DFT results

Calculations on La2AgAl4Ge3 (space group P-4m2) with r2SCAN yield an average atomic basin volume of lanthanum from Bader analysis of 23.6 Å^3, an average atomic basin volume of silver from Bader analysis of 24.1 Å^3, an average atomic basin volume of aluminum from Bader analysis of 12.3 Å^3 and an average atomic basin volume of germanium from Bader analysis of 29.0 Å^3.
Calculations on Sr2SiSe4 (space group Ama2) with r2SCAN+rVV10 yield a band gap pressure coefficient of -13.4 meV/GPa, a theoretical band gap volume deformation potential of 0.46 eV, a theoretical direct-gap volume deformation potential aV of 0.46 eV and an incompressibility K of 34.2 GPa.
With r2SCAN, we obtain for Pt6Ag5 (space group C2/m, no. 12) a ρλ along the worst axis of 24.5 ×10⁻¹⁶ Ω m².
With r2SCAN, we obtain for Zr4GaSi (space group P4/mcc, no. 124) a ρλ along the worst axis of 16.9 ×10⁻¹⁶ Ω m².
Calculations on Y3Au2Si4 (space group C2/m) with r2SCAN yield a plasma frequency of 3.40 eV, a r.m.s. Fermi speed of 4.89 ×10⁵ m/s, a bulk resistivity × electron mean free path of 22.7 ×10⁻¹⁶ Ω m², a minimum plasma frequency of 2.98 eV, a largest principal plasma frequency of 3.93 eV and a resistivity–mean free path product along the best axis of 18.4 ×10⁻¹⁶ Ω m².
Calculations on BiSn4TeSe2 (space group P2/m, no. 10) with r2SCAN+rVV10 yield a Bi 6s electron count per atom (filled states) of 1.7, an occupied Bi 6s band center relative to the Fermi level of -10.71 eV, a Bi 6p electron count per atom (filled states) of 3.4, an occupied Bi 6p band center relative to the Fermi level of -2.49 eV, a Sn 5s electron count per atom (filled states) of 1.8 and an occupied Sn 5s band center relative to the Fermi level of -6.28 eV.
With r2SCAN, we obtain for Ba3Mg7Zn2 (space group R-3m, no. 166) an optical dielectric constant (real part, 633 nm) of -9.4 and an ε2 at 633 nm of 13.
Calculations on K2TlPaS4 (space group P2/m, no. 10) with r2SCAN+rVV10 shifted to the HSE06 gap yield a theoretical absorption edge offset above Eg of 0.71 eV, a direct absorption edge (α = 10 μm⁻¹) of 3.31 eV, a direct absorption coefficient at 589 nm of 0.00 per μm and a η_max of an ideal 0.5 μm thick solar cell (direct transitions only) of 7.7 %.
With r2SCAN, we obtain for LiRaYO3 (space group Cmcm, no. 63) an Y 4d electron count per atom (filled states) of 1.3, a DOS-weighted average of E − E_VBM over occupied Y 4d states of -1.78 eV, an O 2p electron count per atom (filled states) of 5.2 and a DOS-weighted average of E − E_VBM over occupied O 2p states of -1.21 eV.
With r2SCAN, we obtain for SrAu5Ga2 (space group Immm, no. 71) a nearest-neighbour Au–Ga distance of 2.50 Å and a nearest-neighbour Sr–Au distance of 3.37 Å.
With r2SCAN, we obtain for ScTaCo2Bi2 (space group Pmn21) an average atomic basin volume of scandium from Bader analysis of 11.6 Å^3, an average atomic basin volume of tantalum from Bader analysis of 16.6 Å^3, an average atomic basin volume of cobalt from Bader analysis of 16.0 Å^3 and an average atomic basin volume of bismuth from Bader analysis of 26.7 Å^3.
With r2SCAN+rVV10, we obtain for Rb4Np3S10 (space group I4/mmm, no. 139) a S-projected spin moment magnitude from a calculation with spin-orbit coupling of 0.15 μB and a total ms (with SOC) of 4.70 μB per formula unit.